First-principles data

| crystal | symmetry | system | theory | calculated VBM–CBM gap [eV] |
|---|---|---|---|---|
| Ag2SnBiTe4 | Cmmm | - | DFT (PBEsol) | 0.0 |
| Pb3Mg2Se5 | R-3m | - | DFT (PBEsol) | 0.2 |
| stillwellite-type barium borophosphate | - | - | HSE06 hybrid DFT | 7.6 |
| C₂₆H₁₆O₂ | P2₁/c | (010) plane strained biaxially by +2% | B1WC | 2.7 |